Calculated properties

| formula | space group | method | hole mass (harmonic mean over directions) [m_e] | highest zone-centre vibration of the computed cell [cm⁻¹] |
|---|---|---|---|---|
| monoclinic Mg₃HfZr₂N₆ | C2/m, No. 12 | r2SCAN meta-GGA | 0.497 | 648.1 |